Compound  Space group  Functional  Remark  Result
C14 Ta2Ni3Si  -  DFT-r2SCAN  -  median-to-maximum ratio of the plasma frequencies along the three principal axes 0.64; fraction of incident solar radiation absorbed by a flat surface 41 %; luminous transmittance in daylight (10 nm film) 22 %; plasmonic figure of merit −ε′/ε″ at 633 nm 0.02; optical reflectivity at a wavelength of 633 nm 55 %; difference in reflectivity between polarization directions at a wavelength of 633 nm 12 points
tetragonal Ca4MgSn3 intermetallic  I4/mcm  r2SCAN+rVV10  -  median-to-maximum ratio of the plasma frequencies along the three principal axes 1; fraction of incident solar radiation absorbed by a flat surface 51 %; luminous transmittance in daylight (200 nm film) 0.00 %; plasmonic figure of merit −ε′/ε″ at 555 nm 0.00; optical reflectivity at a wavelength of 555 nm 46 %; difference in reflectivity between polarization directions at a wavelength of 555 nm 10 points
tetragonal V3Te2 (vanadium telluride)  I4/mmm  r2SCAN+rVV10  -  median-to-maximum ratio of the plasma frequencies along the three principal axes 0.98; fraction of incident solar radiation absorbed by a flat surface 48 %; luminous transmittance in daylight (10 nm film) 22 %; plasmonic figure of merit −ε′/ε″ at 1550 nm 0.00; optical reflectivity at a wavelength of 1550 nm 56 %; difference in reflectivity between polarization directions at a wavelength of 1550 nm 22 points
Nb5SiB2  I4/mcm  DFT-r2SCAN  -  median-to-maximum ratio of the plasma frequencies along the three principal axes 1; fraction of incident solar radiation absorbed by a flat surface 44 %; luminous transmittance in daylight (10 nm film) 21 %; plasmonic figure of merit −ε′/ε″ at 350 nm 0.00; optical reflectivity at a wavelength of 350 nm 49 %; difference in reflectivity between polarization directions at a wavelength of 350 nm 3 points
cubic V4Co2N (vanadium cobalt nitride)  Fd-3m  DFT-r2SCAN  -  median-to-maximum ratio of the plasma frequencies along the three principal axes 1; fraction of incident solar radiation absorbed by a flat surface 39 %; luminous transmittance in daylight (200 nm film) 0.00 %; plasmonic figure of merit −ε′/ε″ at 555 nm 0.00; optical reflectivity at a wavelength of 555 nm 57 %; difference in reflectivity between polarization directions at a wavelength of 555 nm 0 points
cubic Fe7Ni intermetallic  Im-3m  DFT-r2SCAN  -  median-to-maximum ratio of the plasma frequencies along the three principal axes 1; fraction of incident solar radiation absorbed by a flat surface 37 %; luminous transmittance in daylight (10 nm film) 24 %; plasmonic figure of merit −ε′/ε″ at 633 nm 0.19; optical reflectivity at a wavelength of 633 nm 57 %; difference in reflectivity between polarization directions at a wavelength of 633 nm 0 points
HfTi3C4  Cmmm  DFT-r2SCAN  -  median-to-maximum ratio of the plasma frequencies along the three principal axes 0.98; fraction of incident solar radiation absorbed by a flat surface 50 %; luminous transmittance in daylight (200 nm film) 0.00 %; plasmonic figure of merit −ε′/ε″ at 555 nm 0.00; optical reflectivity at a wavelength of 555 nm 46 %; difference in reflectivity between polarization directions at a wavelength of 555 nm 1 points
rhombohedral TmLu2Fe9 intermetallic  R-3m  DFT-r2SCAN  -  median-to-maximum ratio of the plasma frequencies along the three principal axes 1; fraction of incident solar radiation absorbed by a flat surface 41 %; luminous transmittance in daylight (10 nm film) 22 %; plasmonic figure of merit −ε′/ε″ at 633 nm 0.08; optical reflectivity at a wavelength of 633 nm 57 %; difference in reflectivity between polarization directions at a wavelength of 633 nm 0 points
tetragonal Cu2ZnGeTe4  I-42m  r2SCAN+rVV10  only rough, in a semimetal  median-to-maximum ratio of the plasma frequencies along the three principal axes 1
cubic Sc4Os7Ge6 (scandium osmium germanide)  Im-3m  DFT-r2SCAN  -  median-to-maximum ratio of the plasma frequencies along the three principal axes 1; fraction of incident solar radiation absorbed by a flat surface 50 %; luminous transmittance in daylight (10 nm film) 25 %; plasmonic figure of merit −ε′/ε″ at 300 nm 0.0101; optical reflectivity at a wavelength of 300 nm 53 %; difference in reflectivity between polarization directions at a wavelength of 300 nm 0 points
rhombohedral Bi3Se4 (bismuth selenide)  R-3m  r2SCAN+D4  -  median-to-maximum ratio of the plasma frequencies along the three principal axes 1; fraction of incident solar radiation absorbed by a flat surface 51 %; difference in reflectivity between polarization directions at a wavelength of 1064 nm 1 points
cubic Nb3Mo5 intermetallic  Im-3m  DFT-r2SCAN  -  median-to-maximum ratio of the plasma frequencies along the three principal axes 1; fraction of incident solar radiation absorbed by a flat surface 32 %; luminous transmittance in daylight (200 nm film) 0.00 %; plasmonic figure of merit −ε′/ε″ at 555 nm 0.01; optical reflectivity at a wavelength of 555 nm 58 %; difference in reflectivity between polarization directions at a wavelength of 555 nm 0 points
NdCuAl3  I4mm  DFT-r2SCAN  -  median-to-maximum ratio of the plasma frequencies along the three principal axes 1; fraction of incident solar radiation absorbed by a flat surface 40 %; luminous transmittance in daylight (10 nm film) 17.5 %; plasmonic figure of merit −ε′/ε″ at 555 nm 0.06; optical reflectivity at a wavelength of 555 nm 58 %; difference in reflectivity between polarization directions at a wavelength of 555 nm 6 points
monoclinic La3Pd4Zn7 intermetallic  C2/m  DFT-r2SCAN  -  median-to-maximum ratio of the plasma frequencies along the three principal axes 0.76; fraction of incident solar radiation absorbed by a flat surface 35 %; luminous transmittance in daylight (200 nm film) 0.00 %; plasmonic figure of merit −ε′/ε″ at 555 nm 0.53; optical reflectivity at a wavelength of 555 nm 60 %; difference in reflectivity between polarization directions at a wavelength of 555 nm 5 points
rhombohedral CaRh3Ge7 (calcium rhodium germanide)  R-3c  DFT-r2SCAN  -  median-to-maximum ratio of the plasma frequencies along the three principal axes 1; fraction of incident solar radiation absorbed by a flat surface 46 %; luminous transmittance in daylight (10 nm film) 20 %; plasmonic figure of merit −ε′/ε″ at 633 nm 0.00; optical reflectivity at a wavelength of 633 nm 52 %; difference in reflectivity between polarization directions at a wavelength of 633 nm 1 points
Mo5SiB2  I4/mcm  DFT-r2SCAN  -  median-to-maximum ratio of the plasma frequencies along the three principal axes 0.90; fraction of incident solar radiation absorbed by a flat surface 33 %; luminous transmittance in daylight (10 nm film) 28 %; plasmonic figure of merit −ε′/ε″ at 350 nm 0.00; optical reflectivity at a wavelength of 350 nm 49 %; difference in reflectivity between polarization directions at a wavelength of 350 nm 2 points
rhombohedral Y2Mn5Co12 intermetallic  R-3m  DFT-r2SCAN  -  median-to-maximum ratio of the plasma frequencies along the three principal axes 0.88; fraction of incident solar radiation absorbed by a flat surface 38 %; luminous transmittance in daylight (10 nm film) 19 %; plasmonic figure of merit −ε′/ε″ at 633 nm 0.09; optical reflectivity at a wavelength of 633 nm 59 %; difference in reflectivity between polarization directions at a wavelength of 633 nm 0 points
4H-NbSe2  -  r2SCAN+rVV10  -  median-to-maximum ratio of the plasma frequencies along the three principal axes 1; fraction of incident solar radiation absorbed by a flat surface 66 %; luminous transmittance in daylight (10 nm film) 46 %; plasmonic figure of merit −ε′/ε″ at 633 nm 0.00; optical reflectivity at a wavelength of 633 nm 32 %; difference in reflectivity between polarization directions at a wavelength of 633 nm 11 points
TaW  Cmmm  DFT-r2SCAN  -  median-to-maximum ratio of the plasma frequencies along the three principal axes 0.99; fraction of incident solar radiation absorbed by a flat surface 35 %; luminous transmittance in daylight (10 nm film) 20 %; plasmonic figure of merit −ε′/ε″ at 633 nm 0.06; optical reflectivity at a wavelength of 633 nm 57 %; difference in reflectivity between polarization directions at a wavelength of 633 nm 3 points
cubic Ga4BiSb3 (gallium bismuth antimonide)  P-43m  r2SCAN+rVV10  only rough, in a semimetal  median-to-maximum ratio of the plasma frequencies along the three principal axes 1
cubic ScZr3N (scandium zirconium nitride)  Pm-3m  DFT-r2SCAN  -  median-to-maximum ratio of the plasma frequencies along the three principal axes 1; fraction of incident solar radiation absorbed by a flat surface 44 %; luminous transmittance in daylight (10 nm film) 30 %; plasmonic figure of merit −ε′/ε″ at 633 nm 0.00; optical reflectivity at a wavelength of 633 nm 45 %; difference in reflectivity between polarization directions at a wavelength of 633 nm 0 points
cubic Sc6Sn2O (scandium tin oxide)  Fm-3m  DFT-r2SCAN  -  median-to-maximum ratio of the plasma frequencies along the three principal axes 1; fraction of incident solar radiation absorbed by a flat surface 51 %; luminous transmittance in daylight (10 nm film) 37 %; plasmonic figure of merit −ε′/ε″ at 633 nm 0.00; optical reflectivity at a wavelength of 633 nm 38 %; difference in reflectivity between polarization directions at a wavelength of 633 nm 0 points
orthorhombic Zr3AlC (zirconium aluminum carbide)  Cmcm  DFT-r2SCAN  -  median-to-maximum ratio of the plasma frequencies along the three principal axes 0.56; fraction of incident solar radiation absorbed by a flat surface 50 %; luminous transmittance in daylight (10 nm film) 31 %; plasmonic figure of merit −ε′/ε″ at 633 nm 0.00; optical reflectivity at a wavelength of 633 nm 47 %; difference in reflectivity between polarization directions at a wavelength of 633 nm 8 points
tetragonal ScAg2In4 intermetallic  P4/mmm  DFT-r2SCAN  -  median-to-maximum ratio of the plasma frequencies along the three principal axes 1; fraction of incident solar radiation absorbed by a flat surface 37 %; luminous transmittance in daylight (10 nm film) 19 %; plasmonic figure of merit −ε′/ε″ at 633 nm 0.23; optical reflectivity at a wavelength of 633 nm 62 %; difference in reflectivity between polarization directions at a wavelength of 633 nm 0 points
orthorhombic Zr4Al2S (zirconium aluminum sulfide)  Amm2  r2SCAN+rVV10  -  median-to-maximum ratio of the plasma frequencies along the three principal axes 0.49; fraction of incident solar radiation absorbed by a flat surface 45 %; luminous transmittance in daylight (10 nm film) 28 %; plasmonic figure of merit −ε′/ε″ at 633 nm 0.00; optical reflectivity at a wavelength of 633 nm 51 %; difference in reflectivity between polarization directions at a wavelength of 633 nm 11 points
HfAl  P4/mmm  DFT-r2SCAN  -  median-to-maximum ratio of the plasma frequencies along the three principal axes 1; fraction of incident solar radiation absorbed by a flat surface 42 %; luminous transmittance in daylight (10 nm film) 29 %; plasmonic figure of merit −ε′/ε″ at 250 nm 0.11; optical reflectivity at a wavelength of 250 nm 46 %; difference in reflectivity between polarization directions at a wavelength of 250 nm 2 points
trigonal Cu2Al3 intermetallic  P-3m1  DFT-r2SCAN  -  median-to-maximum ratio of the plasma frequencies along the three principal axes 1; fraction of incident solar radiation absorbed by a flat surface 37 %; luminous transmittance in daylight (200 nm film) 0.00 %; plasmonic figure of merit −ε′/ε″ at 555 nm 0.00; optical reflectivity at a wavelength of 555 nm 58 %; difference in reflectivity between polarization directions at a wavelength of 555 nm 4 points
tetragonal HfNbN2 (hafnium niobium nitride)  P4/mmm  DFT-r2SCAN  -  median-to-maximum ratio of the plasma frequencies along the three principal axes 1; fraction of incident solar radiation absorbed by a flat surface 15 %; luminous transmittance in daylight (10 nm film) 44 %; plasmonic figure of merit −ε′/ε″ at 633 nm 3.14; optical reflectivity at a wavelength of 633 nm 88 %; difference in reflectivity between polarization directions at a wavelength of 633 nm 13 points
ZrMn6Sn6  P6/mmm  DFT-r2SCAN  -  median-to-maximum ratio of the plasma frequencies along the three principal axes 1; fraction of incident solar radiation absorbed by a flat surface 42 %; luminous transmittance in daylight (200 nm film) 0.00 %; plasmonic figure of merit −ε′/ε″ at 555 nm 0.00; optical reflectivity at a wavelength of 555 nm 55 %; difference in reflectivity between polarization directions at a wavelength of 555 nm 1 points
cubic MnGa4 intermetallic  Im-3m  DFT-r2SCAN  -  median-to-maximum ratio of the plasma frequencies along the three principal axes 1; fraction of incident solar radiation absorbed by a flat surface 49 %; luminous transmittance in daylight (10 nm film) 16 %; plasmonic figure of merit −ε′/ε″ at 633 nm 0.00; optical reflectivity at a wavelength of 633 nm 45 %; difference in reflectivity between polarization directions at a wavelength of 633 nm 0 points
TaV4H4  I4/m  r2SCAN+rVV10  -  median-to-maximum ratio of the plasma frequencies along the three principal axes 0.91; fraction of incident solar radiation absorbed by a flat surface 41 %; luminous transmittance in daylight (10 nm film) 18 %; plasmonic figure of merit −ε′/ε″ at 633 nm 0.00; optical reflectivity at a wavelength of 633 nm 55 %; difference in reflectivity between polarization directions at a wavelength of 633 nm 2 points
hexagonal Ti3GeC2  P6_3/mmc  DFT-r2SCAN  -  median-to-maximum ratio of the plasma frequencies along the three principal axes 1; fraction of incident solar radiation absorbed by a flat surface 46 %; luminous transmittance in daylight (200 nm film) 0.00 %; plasmonic figure of merit −ε′/ε″ at 555 nm 0.00; optical reflectivity at a wavelength of 555 nm 50 %; difference in reflectivity between polarization directions at a wavelength of 555 nm 2 points